Calculated properties

With DFT-r2SCAN, we obtain for monoclinic Pu3As2N2 (C2/m, No. 12) a theoretical E_g^SOC of 0.00 eV.
With DFT-r2SCAN, we obtain for tetragonal Hf3ZrPt2 (P4mm, No. 99) a 5d-projected local density of states at the Fermi level per eV per hafnium atom of 0.44, a 4d-projected local density of states at the Fermi level per eV per zirconium atom of 0.48 and a 5d-projected local density of states at the Fermi level per eV per platinum atom of 0.20.
With DFT-r2SCAN, we obtain for rhombohedral Sr3Pt8Sn (R3m, No. 160) a real relative permittivity (n² − k²) at 633 nm of 3.0 and an imaginary part of the dielectric constant at a wavelength of 633 nm of 25.
With r²SCAN+rVV10, we obtain for monoclinic CsCuTe (C2/m, No. 12) a density-of-states mass of conduction electrons of 0.59 m_0, a N_C (300 K) of 1.1e+19 per cm³, an energy distance from the lowest conduction band to the next of 0.01 eV, a hole effective mass of 0.49 m_0, a hole density-of-states effective mass of 2.2 m_0 and a valence-band effective DOS at room temperature of 7.9e+19 per cm³.
Calculations on KNaPb2Br6 (R3) with r²SCAN+rVV10 yield a cell volume per atom of 35.1 A^3/atom.
Calculations on monoclinic La2Si3O9 (C2/m, No. 12) with DFT-r2SCAN yield a heat of formation of -3.32 eV atom⁻¹.
With DFT-r2SCAN, we obtain for Y3AuO6 (P-1) a single-crystal elastic constant C45 of 4.0 GPa, a single-crystal elastic constant C46 of -7.1 GPa and a single-crystal elastic constant C56 of -8.1 GPa.
With DFT-r2SCAN, we obtain for monoclinic BaZn2(AsO4)2 (P21/c, No. 14) an energy above the ground-state hull of 0.0 meV/atom, an atomisation energy per atom of 4.46 eV atom⁻¹ and a ρ of 4.36 g cm⁻³.
Calculations on triclinic Ag4Hg3Sn2Se9 (P1, No. 1) with r²SCAN+rVV10 yield a minimum mercury–selenium bond distance d_min of 2.49 Å, a minimum tin–selenium bond distance d_min of 2.53 Å and a minimum silver–selenium bond distance d_min of 2.58 Å.
Calculations on monoclinic Na4LiBr5 (C2/m, No. 12) with r²SCAN+rVV10 yield a density-of-states mass of conduction electrons of 0.33 m_0, a N_C (300 K) of 4.8e+18 per cm³, an energy distance from the lowest conduction band to the next of 2.02 eV, a hole effective mass of 2.3 m_0, a hole density-of-states effective mass of 5.5 m_0 and a valence-band effective DOS at room temperature of 3.3e+20 per cm³.
Calculations on Fe3NiRh4 (Pmmm) with r²SCAN+SOC yield an orbital magnetic moment of nickel with spins along c of 0.078 Bohr magnetons and an orbital moment μ_L of Ni for b-axis magnetisation of 0.095 Bohr magnetons.
With DFT-r2SCAN, we obtain for orthorhombic Mg2IrZn (Cmcm, No. 63) an intraband plasma frequency of 4.33 eV, a r.m.s. Fermi speed of 5.97 ×10⁵ m/s, a ρλ of 16.6 ×10⁻¹⁶ Ω m², a lowest plasma frequency ω_p of 3.12 eV, a maximum Drude plasma frequency of 5.04 eV and a best-axis ρλ of 12.5 ×10⁻¹⁶ Ω m².
Calculations on LT-TbTiGe with DFT-r2SCAN yield an intraband plasma frequency of 2.81 eV, a r.m.s. Fermi speed of 4.14 ×10⁵ m/s, a ρλ of 26.7 ×10⁻¹⁶ Ω m², a lowest plasma frequency ω_p of 1.79 eV, a maximum Drude plasma frequency of 3.19 eV and a best-axis ρλ of 20.9 ×10⁻¹⁶ Ω m².
Calculations on monoclinic Li2AgNpO6 (C2/m, No. 12) with DFT-r2SCAN (remark: Its Ag is formally divalent, but has no moment here. Opposed spins weren't tried, and may lie lower and have a far wider gap, so this state and its values may be false) yield a minimum neptunium–oxygen bond distance d_min of 1.82 Å, a minimum lithium–oxygen bond distance d_min of 1.97 Å and a minimum silver–oxygen bond distance d_min of 1.98 Å.
Calculations on CaLaPdGe2 (C2/m) with DFT-r2SCAN yield a maximum ρλ over the transport axes of 59.6 ×10⁻¹⁶ Ω m².
With r²SCAN+rVV10, we obtain for triclinic C3H10Cu2N14 (P-1, No. 2) a b-axis electron effective mass of 21 m_0.
Calculations on ZrTi5C6 (C2/m) with DFT-r2SCAN yield a 4d-projected local density of states at the Fermi level per eV per zirconium atom of 0.090, a 3d-projected local density of states at the Fermi level per eV per titanium atom of 0.12 and a 2p-projected local density of states at the Fermi level per eV per carbon atom of 0.14.
With r²SCAN+U, we obtain for triclinic BaV(PO4)2 (P-1, No. 2) an effective mass of electrons at an angle of 8° to the crystallographic b axis of 1.6 m_0 and a CB effective mass m_e* at 8° from the a* direction of 14 m_0.
Calculations on monoclinic Pd6Pt2Cu (C2/m, No. 12) with DFT-r2SCAN yield an imaginary dielectric function ε_2 (interband only) at 3 eV of 9.3 and an imaginary dielectric function ε_2 (interband only) at 5 eV of 4.9.
Calculations on tetragonal Sc2RuPdC (P4/mmm, No. 123) with DFT-r2SCAN yield an intraband plasma frequency of 5.47 eV, a r.m.s. Fermi speed of 6.20 ×10⁵ m/s, a ρλ of 10.6 ×10⁻¹⁶ Ω m², a lowest plasma frequency ω_p of 4.54 eV, a maximum Drude plasma frequency of 6.96 eV and a best-axis ρλ of 6.24 ×10⁻¹⁶ Ω m².
Calculations on monoclinic YAu3Ga3 (P21/m, No. 11) with DFT-r2SCAN yield an average atomic basin volume of yttrium from Bader analysis of 15.5 Å3, an average atomic basin volume of gold from Bader analysis of 23.5 Å3 and an average atomic basin volume of gallium from Bader analysis of 15.4 Å3.
Calculations on monoclinic C16H12Cl2N2S3 (C2/c, No. 15) with r²SCAN+rVV10 yield a density-of-states mass of conduction electrons of 3.3 m_0, a N_C (300 K) of 1.5e+20 per cm³, an energy distance from the lowest conduction band to the next of 0.00 eV, a hole effective mass of 3.1 m_0, a hole density-of-states effective mass of 6.6 m_0 and a valence-band effective DOS at room temperature of 4.3e+20 per cm³.
With DFT-r2SCAN, we obtain for tetragonal strontium zinc oxide (I-42d, No. 122) an ab-plane hole mass of 2.8 m_0 and a hole mass parallel to the c-axis of 0.97 m_0.
Calculations on PdPt3 (I4/mmm) with DFT-r2SCAN yield an average atomic basin volume of palladium from Bader analysis of 13.5 Å3 and an average atomic basin volume of platinum from Bader analysis of 15.7 Å3.